the gas-phase protolysis TiF4 + HCOOH → Ti(HCOO)F3 + HF by ωB97M-V//ωB97X-D3(BJ) (remark: this method missed its lab check on activation energies; the saddle lies below the separated products) => activation enthalpy at 298 K (from separated reactants, singlet path) 25.1 kJ/mol